Calculated properties

(0001)-oriented β-Sn₃N₄ surface [P6₃/m], film 8.6 angstroms in thickness by GGA-PBEsol → mean distance to the nearest neighbour 2.011 Å, distance between the film's outermost nuclei 7.633 Å, shortest distance between two atoms 1.956 Å
BaSrF₂Cl₂ [Imma] by GGA-PBE → mean electron mass 0.59 electron masses
(001)-oriented MgO surface, film 10.5 angstroms in thickness by GGA-PBEsol → mean distance to the nearest neighbour 2.101 Å, distance between the film's outermost nuclei 8.483 Å, shortest distance between two atoms 2.090 Å
Li5NCl2 [R-3m], C substituting for N, 1 in 4 by GGA-PBEsol → substitution energy 4.02 eV